First-principles data

According to r²SCAN, tetragonal CaPtZnAl2 (I4mm, tetragonal) has a density of states N(E) averaged over approximately EF ± 0.2 eV of 0.459 states/eV per atom, a direction-averaged ωp of 6.019 eV, an in-plane Drude plasma frequency of 6.351 eV, a Drude plasma energy ħω_p along the c axis of 5.292 eV, a direction-averaged resistivity scaling figure of merit (ρ0λ) of 10.60 10⁻¹⁶ Ω m² and an in-plane ρλ product of 9.461 10⁻¹⁶ Ω m².
At the r²SCAN level, hexagonal NbC (P-6m2, hexagonal) shows a density of states N(E) averaged over approximately EF ± 0.2 eV of 0.791 states/eV per atom and an average vF of 3.701 10⁵ m/s.
According to TASK, BiIn3Te6 (R3m) has a density of states N(E) averaged over approximately EF ± 0.2 eV of 0.128 states/eV per atom.
According to BEEF-vdW, monoclinic HfSnSe4 (C2/m, monoclinic) (on the lattice of HfSnS4) has a density of states N(E) averaged over approximately EF ± 0.2 eV of 0.221 states/eV per atom.
At the LDA (VWN) level, hexagonal ScPdGa (P-6m2, hexagonal) shows a density of states N(E) averaged over approximately EF ± 0.2 eV of 0.603 states/eV per atom and an average vF of 4.292 10⁵ m/s.
At the optB86b-vdW level, hexagonal VFeSb (P63/mmc, hexagonal) shows a density of states N(E) averaged over approximately EF ± 0.2 eV of 1.422 states/eV per atom.
At the PBEsol+SOC level, rhombohedral BaAuCuZn (R3m, rhombohedral) shows a density of states N(E) averaged over approximately EF ± 0.2 eV of 0.519 states/eV per atom and an average vF of 5.591 10⁵ m/s.
At the r2SCAN+SOC level, infinite-layer CaCuO2 shows a density of states N(E) averaged over approximately EF ± 0.2 eV of 0.172 states/eV per atom.
According to r2SCAN+SOC, tetragonal AgRhPt2Al4 (P4mm, tetragonal) has a density of states N(E) averaged over approximately EF ± 0.2 eV of 0.330 states/eV per atom.
According to HISS, ZrFe4Au (F-43m) has a density of states N(E) averaged over approximately EF ± 0.2 eV of 0.402 states/eV per atom, a spin polarization near the Fermi level of 19.02 % and a largest local magnetic moment (spin contribution) of 3.110 μ_B.
According to PBEsol, cubic Nb6PtAl (Pm-3, cubic) has a density of states N(E) averaged over approximately EF ± 0.2 eV of 1.457 states/eV per atom, a Voigt–Reuss–Hill shear modulus of 83.27 GPa, an aggregate Young's modulus Y (VRH) of 218.8 GPa, a second-order elastic constant C11 of 343.5 GPa, a second-order elastic constant C12 of 122.1 GPa and a second-order elastic constant C44 of 68.72 GPa.
At the BEEF-vdW level, tetragonal TaW2Mo2 (I4/mmm, tetragonal) shows a density of states N(E) averaged over approximately EF ± 0.2 eV of 0.378 states/eV per atom.
At the MN15-L level, tetragonal Ti2FeIr2PdAl2 (P-4m2, tetragonal) shows a density of states N(E) averaged over approximately EF ± 0.2 eV of 0.487 states/eV per atom, a spin polarization near the Fermi level of 0.13 % and a largest local magnetic moment (spin contribution) of 2.372 μ_B.
According to PBEsol, MgSnS2 (R-3m) (at 2 GPa) has a density of states N(E) averaged over approximately EF ± 0.2 eV of 0.047 states/eV per atom.
According to TM, Ti4GaN2S (P-6m2) has a density of states N(E) averaged over approximately EF ± 0.2 eV of 0.493 states/eV per atom.
According to optB88-vdW, Zr2VC (P-6m2) (on the lattice of Zr2TiC) has a density of states N(E) averaged over approximately EF ± 0.2 eV of 1.235 states/eV per atom.
At the HSE06 level, Ti4PtCu (P4/mmm) shows a density of states N(E) averaged over approximately EF ± 0.2 eV of 0.466 states/eV per atom.
According to r²SCAN, orthorhombic Ag2HgSnSe2Te2 (Fmm2, orthorhombic) has a density of states N(E) averaged over approximately EF ± 0.2 eV of 0.051 states/eV per atom.
According to vdW-DF-C09, trigonal VMoN (P31m, trigonal) has a density of states N(E) averaged over approximately EF ± 0.2 eV of 0.783 states/eV per atom.
According to MS-PBEl, tetragonal AuInGeO4 (I-4, tetragonal) has a density of states N(E) averaged over approximately EF ± 0.2 eV of 0.340 states/eV per atom.
At the AM05 level, tetragonal Y3Co2Ga (P4/mmm, tetragonal) (-2.25% biaxial strain in the (001) plane, other dimensions held) shows a density of states N(E) averaged over approximately EF ± 0.2 eV of 0.608 states/eV per atom, a spin polarization near the Fermi level of 9.17 % and a largest local magnetic moment (spin contribution) of 0.555 μ_B.
At the revTPSS level, hexagonal CaNi3Al2 (P6/mmm, hexagonal) shows a density of states N(E) averaged over approximately EF ± 0.2 eV of 0.333 states/eV per atom.
At the optB88-vdW level, BaAuZn2Ga (Imm2) shows a density of states N(E) averaged over approximately EF ± 0.2 eV of 0.545 states/eV per atom.
According to r²SCAN, BaCd3Te4 (Cmmm) has a density of states N(E) averaged over approximately EF ± 0.2 eV of 0.497 states/eV per atom.
According to rev-vdW-DF2, FrLiCuPo2 (I-4m2) has a density of states N(E) averaged over approximately EF ± 0.2 eV of 0.519 states/eV per atom.
At the r²SCAN level, RhPt2Zn (Cmmm) (-4.5% biaxial strain in the (001) plane) (remark: doubtful) shows a density of states N(E) averaged over approximately EF ± 0.2 eV of 0.737 states/eV per atom.
At the r2SCAN+rVV10 level, D022 VPt3 shows a density of states N(E) averaged over approximately EF ± 0.2 eV of 0.751 states/eV per atom, an average vF of 4.028 10⁵ m/s, a spin polarization near the Fermi level of 41.08 % and a largest local magnetic moment (spin contribution) of 1.275 μ_B. Measurements on VPt3 (phase not stated) find an ordered moment of 1 μB (for V, 1.7 K, atomically ordered).
According to r²SCAN, tetragonal Ag2Zn (I4/mmm, tetragonal) (+1.2% biaxial strain in the (100) plane) has a density of states N(E) averaged over approximately EF ± 0.2 eV of 0.272 states/eV per atom, an average vF of 11.98 10⁵ m/s, an E_strain of 1.520 meV atom⁻¹ and a direction-averaged in-plane stress σip (positive for tension) of 0.877 GPa.
According to WC, cubic HfTi3C4 (Pm-3m, cubic) has a density of states N(E) averaged over approximately EF ± 0.2 eV of 0.146 states/eV per atom.
According to PBEsol, trigonal Ta4V2C3 (P3m1, trigonal) has a density of states N(E) averaged over approximately EF ± 0.2 eV of 0.337 states/eV per atom, a Voigt–Reuss–Hill shear modulus of 137.4 GPa, an aggregate Young's modulus Y (VRH) of 349.5 GPa, a second-order elastic constant C11 of 482.4 GPa, a second-order elastic constant C12 of 154.7 GPa and a second-order elastic constant C13 of 133.9 GPa.
At the vdW-DF3-opt1 level, rhombohedral Nb (R-3m, rhombohedral) shows a density of states N(E) averaged over approximately EF ± 0.2 eV of 1.483 states/eV per atom and an average vF of 5.709 10⁵ m/s.
At the r2SCAN+D4 level, tetragonal Au3Cu (I4/mmm, tetragonal) shows a density of states N(E) averaged over approximately EF ± 0.2 eV of 0.266 states/eV per atom and an average vF of 11.91 10⁵ m/s.